{"compound": "an isolated pair of neutral Li and Ir atoms", "system": "lowest electronic state found, spin-unrestricted", "method": "scalar-relativistic Hartree-Fock", "remark": "unlike r2SCAN's", "net number of unpaired electrons at 1.2 Å": 2}
{"compound": "SiO2(101) surface (α-cristobalite) bearing 4.9 OH/nm² as single silanols", "system": "reaction Hf-O-H* + Hf(NMe2)4 → Hf-O-Hf(NMe2)3* + HNMe2 (next cycle's ligand exchange; following O-H* + HfCl4 → O-HfCl3* + HCl and then O-HfCl3* + H2O → O-HfCl2(OH)* + HCl and then O-HfCl2(OH)* + H2O → O-HfCl(OH)2* + HCl and then O-HfCl(OH)2* + H2O → O-Hf(OH)3* + HCl; the grafted Hf is bonded to one O and one OH of the surface), 1.63 nm² slab cell", "method": "HSE06-D3(BJ)//r2SCAN+rVV10", "remark": "r2SCAN+rVV10 missed its lab check on barriers; a lower path may exist; other bonds change too", "activation barrier relative to the adsorbed state [eV]": 0.24, "transition state energy with respect to the isolated reactants [eV]": -1.78, "backward barrier from the adsorbed products [eV]": 1.07, "effective energy barrier including the desorption step (largest climb from any state to any later state) [eV]": 1.32}
{"compound": "amorphous In-Ga-Zn-O (In:Ga:Zn = 1:3:2)", "system": "Ga atom (bonded to 4 O; 3.45 Å from the defect) at interstitial H (charge -1; as a hydroxyl; nearest metals Ga at 2.4 Å, Ga at 2.5 Å, Ga at 2.5 Å, Ga at 2.7 Å and In at 3.3 Å)", "method": "r²SCAN", "remark": "not checked against measurements; a learned potential made the glass; it may ionize in a larger cell; metals trap two of the electrons, and in HSE06 such forms are almost never as stable as charge +1; without the cell's charged background, about 0.2 eV higher per unit of positive charge; with the core hole its sign may differ", "Ga 1s binding energy shift without final-state effects, relative to the Ga average in the defect-free film [eV]": 0.07, "initial-state contribution to the Ga 1s binding energy shift, referenced to the same atom with no defect present [eV]": 0.04}
{"compound": "the reaction chd* → cyclo[CH2CHCHCHCHCH]* + H* on Mo(321)", "system": "chd: 1,3-cyclohexadiene", "method": "rev-vdW-DF2", "dTS(C-H), breaking bond [Å]": 1.49, "ν_imag of the transition state (magnitude, slab frozen) [cm⁻¹]": 930, "net atomic Bader charges summed over the adsorbate in the transition state [e]": -1.04, "zero-point energy contribution to the forward activation barrier [eV]": -0.18}
{"compound": "amorphous InGaZnO4 (cooled at 3 K/ps)", "system": "In atom (neighbours O at 2.14, 2.15, 2.18, 2.22, 2.31 and 2.52 Å; nearest metal Zn at 3.03 Å; 2.76 Å from the defect) at interstitial H (charge 0; as H on metal; nearest metals In at 2.0 Å, Ga at 2.1 Å, Ga at 2.7 Å, Ga at 2.7 Å and In at 2.8 Å)", "method": "LAK on r2SCAN geometries", "remark": "a learned potential made the glass; the structure isn't a minimum in HSE06; this form is never the stable one in HSE06", "Ns↑ − Ns↓ in the atom's PAW sphere [electrons]": -0.002, "α minus β p-electron population in the atom's PAW sphere [electrons]": -0.002, "d-projected spin population within the atomic PAW sphere [electrons]": -0.001}
{"compound": "wet-etch step in which aqueous HF2⁻ breaks the Si-Ge bond of the SiGe cluster model Si(GeH3)(OH)2-GeH3", "system": "with 3 extra explicit water molecules and 1 M etchant, via an associative route", "method": "LC-ωPBE-D3(BJ)/SMD//B3LYP-D4", "remark": "this method missed its lab check; ωB97M-V's barriers for Ge and SiGe are far above those from measured etch rates", "overall free-energy barrier ΔG‡ (25 °C, largest climb from the reactants or any earlier minimum) [kJ mol⁻¹]": 61.2, "log10(k_Eyring/s⁻¹) per bond at 25 °C with 1 mol/L etchant": 2.1}
{"compound": "RuF adsorbed on Ru(0001) already carrying 3.9 O adatoms per square nanometre", "system": "simulation cell of 1.02 nm² in the surface plane", "method": "rev-vdW-DF2", "shortest Ru_ads–Ru_surf distance [Å]": 2.39, "Ru-F bond length of the adsorbed species [Å]": 1.87}
{"compound": "CH3NHC adsorbed on Ni(111)", "method": "rev-vdW-DF2", "sum of net atomic Bader charges over the adsorbate [e]": -0.15, "ΔWF on adsorption, 0.85 nm² per adsorbate [eV]": -1.19, "largest harmonic frequency of the adsorbed species [cm⁻¹]": 3437}
{"compound": "an adatom of Cu on free-standing monolayer phosphorene", "method": "r2SCAN+rVV10 with spin–orbit coupling", "remark": "such values missed their lab check", "(+/0) level relative to the valence band maximum [eV]": 0.50, "(+/0) level's depth below the conduction band minimum [eV]": 0.53, "charge-state transition energy E(+1/0) on the absolute vacuum scale [eV]": -4.70, "(0/-) level relative to the valence band maximum [eV]": 1.09, "(0/-) level's depth below the conduction band minimum [eV]": -0.06, "charge-state transition energy E(0/-1) on the absolute vacuum scale [eV]": -4.11}
{"compound": "monoclinic hafnium dioxide", "system": "oxygen–hafnium divacancy (V_O–V_Hf), charge -1, spin 1/2, on the O site with 3 Hf at a mean 2.08 Å, about C1 symmetry, nucleus: Hf with 7 O at 2.01 to 2.26 Å, 2.12 Å from the atom with the most spin", "method": "r2SCAN on HSE06 geometries", "remark": "this charge is never the stable one", "integrated spin magnetization in the atom's Voronoi volume [electrons]": -0.011}
{"compound": "an interstitial O2 molecule in amorphous In-Ga-Zn oxide (In:Ga:Zn = 1:4:1)", "system": "charge 0, as a triplet O2 molecule, with O bonded to no metal, and O bonded to no metal", "method": "r²SCAN", "remark": "a learned potential made the glass", "length of the O-O bond [Å]": 1.204, "highest harmonic wavenumber of the defect with the host atoms frozen [cm⁻¹]": 1609, "average Bader charge of those O atoms [e]": -0.03}
{"compound": "the gas-phase dissociation BH2(OEt) → BH2 + OEt", "method": "r2SCAN-D4//ωB97X-D3(BJ)", "remark": "not checked against measurements; a structure keeps a stray imaginary mode", "bond dissociation energy at 0 K [eV]": 5.65}